1. Y3ZnC (Pm-3m): r2SCAN meta-GGA L* 73, a* -1, CIE 1976 b* coordinate -9, chroma in the CIE L*a*b* colour space 9
2. Ba3AuIn (Fmmm): r2SCAN meta-GGA L* 77, a* -3, CIE 1976 b* coordinate 8, chroma in the CIE L*a*b* colour space 9
3. Y2Ir3ZnGa4 (P-4m2): r2SCAN meta-GGA L* 78, a* 7, CIE 1976 b* coordinate 0.00, chroma in the CIE L*a*b* colour space 7
4. ZnPt2O6 (P-31m): r2SCAN meta-GGA L* 51, a* -2, CIE 1976 b* coordinate -7, chroma in the CIE L*a*b* colour space 8
5. NiAu3 (I4/mmm): r2SCAN meta-GGA L* 82, a* 0.00, CIE 1976 b* coordinate 2, chroma in the CIE L*a*b* colour space 2
6. ZrCuAl2 (P4/mmm): r2SCAN meta-GGA L* 72, a* 1, CIE 1976 b* coordinate -3, chroma in the CIE L*a*b* colour space 3
7. AgAuZn4 (F-43m): r2SCAN meta-GGA L* 87, a* -2, CIE 1976 b* coordinate -3, chroma in the CIE L*a*b* colour space 4
8. La4Pd3Zn (Pmm2): r2SCAN meta-GGA L* 76, a* 3, CIE 1976 b* coordinate 7, chroma in the CIE L*a*b* colour space 8
9. La3Mg2Ga4 (C2/m): r2SCAN meta-GGA L* 78, a* -1, CIE 1976 b* coordinate 0.00, chroma in the CIE L*a*b* colour space 1
10. Pt9ZnAl2 (P4/mmm): r2SCAN meta-GGA L* 83, a* -4, CIE 1976 b* coordinate -3, chroma in the CIE L*a*b* colour space 5
11. Y4Sc3S8 (C2/m): r2SCAN meta-GGA L* 54, a* 39, CIE 1976 b* coordinate 39, chroma in the CIE L*a*b* colour space 55
12. LaCr2P2 (I4/mmm): r2SCAN meta-GGA L* 74, a* -3, CIE 1976 b* coordinate 7, chroma in the CIE L*a*b* colour space 8